First-principles data

compound & case & theory & result \\
\hline
gaseous Hf(NHSiH2NHSiH2CH3)(CH3O)(MeCp)2 & - & ωB97X-D3(BJ) & electric dipole magnitude 2.88 D \\
gaseous InCl3(NCMe) & name: (acetonitrile)trichloroindium & ωB97M-V without VV10//ωB97X-D3(BJ) & permanent dipole moment (PDM) 9.38 D \\
isolated Cl⁰–As⁰ atom pair & lowest state found, a positive value means As is the positive end of the dipole & scalar-relativistic r2SCAN & permanent dipole moment (PDM) at R = 0.5 Å -2.56 D; permanent dipole moment (PDM) at R = 0.6 Å -1.47 D; permanent dipole moment (PDM) at R = 0.7 Å -1.56 D; permanent dipole moment (PDM) at R = 0.8 Å -1.57 D; permanent dipole moment (PDM) at R = 0.9 Å -1.72 D; permanent dipole moment (PDM) at R = 1 Å -1.95 D \\
isolated Sc⁰–Ba⁰ atom pair & lowest state found, a positive value means Ba is the positive end of the dipole & scalar-relativistic r2SCAN & permanent dipole moment (PDM) at R = 2 Å 2.15 D; permanent dipole moment (PDM) at R = 2.2 Å 3.84 D; permanent dipole moment (PDM) at R = 2.4 Å 3.98 D; permanent dipole moment (PDM) at R = 2.6 Å 4.45 D \\
gaseous cyclo[C(O)CH2CHCHCHCHCHCH] & - & PBE0-D3(BJ) & static dipole moment 3.88 D; HOMO energy -6.75 eV; calculated HOMO–LUMO energy gap 4.67 eV; zero-point vibrational energy (ZPVE) 364.4 kJ/mol; standard molar entropy S°_m(298 K) 359 J/(mol K) \\
isolated P⁰–Sc⁰ atom pair & lowest state found, a positive value means Sc is the positive end of the dipole & scalar-relativistic r2SCAN & permanent dipole moment (PDM) at R = 1.6 Å 2.50 D; permanent dipole moment (PDM) at R = 1.8 Å 5.28 D; permanent dipole moment (PDM) at R = 2 Å 6.44 D \\
isolated Al⁰–Zn⁰ atom pair & lowest state found, a positive value means Zn is the positive end of the dipole & scalar-relativistic r2SCAN & permanent dipole moment (PDM) at R = 0.5 Å 1.66 D; permanent dipole moment (PDM) at R = 0.6 Å 2.24 D; permanent dipole moment (PDM) at R = 0.7 Å 0.41 D; permanent dipole moment (PDM) at R = 0.8 Å -0.13 D; permanent dipole moment (PDM) at R = 0.9 Å -0.21 D; permanent dipole moment (PDM) at R = 1 Å -0.23 D \\
an isolated pair of neutral I and Bi atoms & lowest electronic state found, positive if the Bi end is positive & scalar-relativistic r2SCAN & permanent dipole moment (PDM) at R = 0.9 Å 1.33 D; permanent dipole moment (PDM) at R = 1 Å -0.50 D; permanent dipole moment (PDM) at R = 1.1 Å -1.05 D; permanent dipole moment (PDM) at R = 1.2 Å -1.28 D; permanent dipole moment (PDM) at R = 1.3 Å -1.41 D; permanent dipole moment (PDM) at R = 1.4 Å -1.52 D \\
gaseous Mg(O2CH)2 & name: bis(formato)magnesium & ωB97M-V without VV10//ωB97X-D3(BJ) & permanent dipole moment (PDM) 0.00 D \\
isolated Ar⁰–Xe⁰ atom pair & lowest state found, a positive value means Xe is the positive end of the dipole & scalar-relativistic r2SCAN & permanent dipole moment (PDM) at R = 0.6 Å -1.41 D; permanent dipole moment (PDM) at R = 0.7 Å 0.70 D; permanent dipole moment (PDM) at R = 0.8 Å 0.38 D; permanent dipole moment (PDM) at R = 0.9 Å -0.84 D; permanent dipole moment (PDM) at R = 1 Å -1.11 D; permanent dipole moment (PDM) at R = 1.1 Å -1.11 D \\
gaseous Ir(PF3)3 & name: tris(trifluorophosphine)iridium & ωB97M-V without VV10//ωB97X-D3(BJ) & permanent dipole moment (PDM) 0.94 D \\
gaseous InMeI2 & name: diiodo(methyl)indium & ωB97M-V without VV10//ωB97X-D3(BJ) & permanent dipole moment (PDM) 2.61 D \\
gaseous MoHCl4 & - & PBE0-D3(BJ) & dipole moment of the molecule, μ 0.12 D; HOMO level -7.23 eV; calculated HOMO-LUMO energy gap 2.90 eV; zero-point vibrational energy (ZPVE) 34.4 kJ/mol; absolute entropy at 298 K (standard state) 389 J/(mol K); wavenumber of the strongest IR-active mode in the harmonic approximation 400 1/cm \\
gaseous Sn(SiMe3)4 & - & PBE0-D3(BJ) & dipole moment of the molecule, μ 0.01 D; HOMO level -6.32 eV; calculated HOMO-LUMO energy gap 5.95 eV; zero-point vibrational energy (ZPVE) 1170.0 kJ/mol; absolute entropy at 298 K (standard state) 846 J/(mol K); wavenumber of the strongest IR-active mode in the harmonic approximation 858 1/cm \\
gaseous GeF4(NCMe) & NCMe: acetonitrile & PBE0-D3(BJ) & dipole moment of the molecule, μ 8.46 D; HOMO level -10.79 eV; calculated HOMO-LUMO energy gap 9.90 eV; zero-point vibrational energy (ZPVE) 148.9 kJ/mol; absolute entropy at 298 K (standard state) 420 J/(mol K); wavenumber of the strongest IR-active mode in the harmonic approximation 768 1/cm \\
isolated Al⁰–Os⁰ atom pair & lowest state found, a positive value means Os is the positive end of the dipole & scalar-relativistic r2SCAN & permanent dipole moment (PDM) at R = 1.2 Å 1.69 D; permanent dipole moment (PDM) at R = 1.3 Å 1.01 D; permanent dipole moment (PDM) at R = 1.4 Å 0.18 D; permanent dipole moment (PDM) at R = 1.5 Å -0.20 D; permanent dipole moment (PDM) at R = 1.6 Å -0.28 D; permanent dipole moment (PDM) at R = 1.8 Å 0.23 D \\
gaseous Mo(NtBu)Cl & name: (tert-butylimido)chloromolybdenum & ωB97M-V without VV10//ωB97X-D3(BJ) & permanent dipole moment (PDM) 3.48 D \\
gaseous SnF2I & name: difluoroiodotin & ωB97M-V without VV10//ωB97X-D3(BJ) & permanent dipole moment (PDM) 3.02 D \\
isolated Mg⁰–Br⁰ atom pair & lowest state found, a positive value means Br is the positive end of the dipole & scalar-relativistic r2SCAN & permanent dipole moment (PDM) at R = 0.5 Å 2.90 D; permanent dipole moment (PDM) at R = 0.7 Å 2.01 D; permanent dipole moment (PDM) at R = 0.8 Å 2.05 D; permanent dipole moment (PDM) at R = 0.9 Å 1.88 D; permanent dipole moment (PDM) at R = 1 Å 1.66 D; permanent dipole moment (PDM) at R = 1.1 Å 1.30 D \\
gaseous Ru(CO)2(CNMe) & name: dicarbonyl(methyl isocyanide)ruthenium & ωB97M-V without VV10//ωB97X-D3(BJ) & permanent dipole moment (PDM) 7.26 D \\
gaseous InMe3(NHMe2) & - & PBE0-D3(BJ) & dipole moment of the molecule, μ 3.96 D; HOMO level -6.45 eV; calculated HOMO-LUMO energy gap 5.97 eV; zero-point vibrational energy (ZPVE) 526.9 kJ/mol; absolute entropy at 298 K (standard state) 489 J/(mol K); wavenumber of the strongest IR-active mode in the harmonic approximation 3023 1/cm \\
isolated P⁰–As⁰ atom pair & lowest state found, a positive value means As is the positive end of the dipole & scalar-relativistic r2SCAN & permanent dipole moment (PDM) at R = 0.2 Å -0.09 D; permanent dipole moment (PDM) at R = 0.25 Å -0.47 D; permanent dipole moment (PDM) at R = 0.3 Å -2.16 D; permanent dipole moment (PDM) at R = 0.35 Å -1.11 D; permanent dipole moment (PDM) at R = 0.4 Å -1.85 D; permanent dipole moment (PDM) at R = 0.45 Å -2.13 D \\
gaseous MoO(cyclo[NSiH2NHSiH2])F3 & - & ωB97X-D3(BJ) & electric dipole magnitude 6.34 D \\
gaseous Cr(acac) & name: (acetylacetonato)chromium & ωB97M-V without VV10//ωB97X-D3(BJ) & permanent dipole moment (PDM) 0.34 D \\
gaseous Mo(OH)2Cl3 & - & ωB97X-D3(BJ) & electric dipole magnitude 2.37 D \\
isolated K⁰–Pt⁰ atom pair & lowest state found, a positive value means Pt is the positive end of the dipole & scalar-relativistic r2SCAN & permanent dipole moment (PDM) at R = 0.3 Å 3.78 D; permanent dipole moment (PDM) at R = 0.35 Å 3.45 D; permanent dipole moment (PDM) at R = 0.4 Å 3.04 D; permanent dipole moment (PDM) at R = 0.45 Å 1.56 D; permanent dipole moment (PDM) at R = 0.5 Å -0.39 D; permanent dipole moment (PDM) at R = 0.6 Å -1.19 D \\
gaseous Ru(N(CH3)2)Cl3 & - & ωB97X-D3(BJ) & electric dipole magnitude 6.71 D \\
gaseous SeO2F & name: fluorodioxoselenium & ωB97M-V without VV10//ωB97X-D3(BJ) & permanent dipole moment (PDM) 1.93 D \\
gaseous BiMe2(SiMe3) & - & PBE0-D3(BJ) & dipole moment of the molecule, μ 0.68 D; HOMO level -6.08 eV; calculated HOMO-LUMO energy gap 5.76 eV; zero-point vibrational energy (ZPVE) 480.4 kJ/mol; absolute entropy at 298 K (standard state) 500 J/(mol K); wavenumber of the strongest IR-active mode in the harmonic approximation 857 1/cm \\
isolated He⁰–Sr⁰ atom pair & lowest state found, a positive value means Sr is the positive end of the dipole & scalar-relativistic r2SCAN & permanent dipole moment (PDM) at R = 3.5 Å -0.83 D; permanent dipole moment (PDM) at R = 3.75 Å -0.59 D \\
gaseous Ru(CO)2(PF3) & name: dicarbonyl(trifluorophosphine)ruthenium & ωB97M-V without VV10//ωB97X-D3(BJ) & permanent dipole moment (PDM) 2.59 D \\
isolated Ge⁰–I⁰ atom pair & lowest state found, a positive value means I is the positive end of the dipole & scalar-relativistic r2SCAN & permanent dipole moment (PDM) at R = 0.7 Å 0.84 D; permanent dipole moment (PDM) at R = 0.8 Å 0.20 D; permanent dipole moment (PDM) at R = 0.9 Å 0.97 D; permanent dipole moment (PDM) at R = 1 Å 1.65 D; permanent dipole moment (PDM) at R = 1.1 Å 2.08 D; permanent dipole moment (PDM) at R = 1.2 Å 2.31 D \\